Simulation summary

| compound | symmetry | system | theory | result |
|---|---|---|---|---|
| MoPt2W | P4/mmm, #123 | at the lattice parameters of WMoRh2 | LDA | electronic density of states near the Fermi level (within about 0.2 eV) 0.961 states/eV per atom |
| In3Y2Zn | Cm, #8 | at the lattice parameters of Ca2ZnIn3 | r2SCAN | electronic density of states near the Fermi level (within about 0.2 eV) 0.534 states/eV per atom; unscreened plasma energy averaged over polarisation directions 3.658 eV; direction-averaged ρλ 20.67 10⁻¹⁶ Ω m² |